Computed values

The complex formed by Y replacing Hf and Ta replacing Hf (Y_Hf–Ta_Hf) in HfO2 (hafnium(IV) oxide) (space group Pca21) (ground-state structure at each charge state q) was studied in hybrid DFT (HSE06) (remark: not checked against measurements), where its formation energy change ΔE_form of the defect in charge state 0 for a -1.5% hydrostatic change in cell volume equals 72 meV, its formation energy change ΔE_form of the defect in charge state 0 for a +1.5% hydrostatic change in cell volume equals -77 meV, its ΔE_form (-2% biaxial strain, (001) plane, q = 0) equals 120 meV, its ΔE_form (+2% biaxial strain, (001) plane, q = 0) equals -158 meV, its formation energy change ΔE_form of the defect in charge state 0 (uniaxial stress ∥ [100], -1% strain) equals 22 meV and its formation energy change ΔE_form of the defect in charge state 0 (uniaxial stress ∥ [100], +1% strain) equals -26 meV.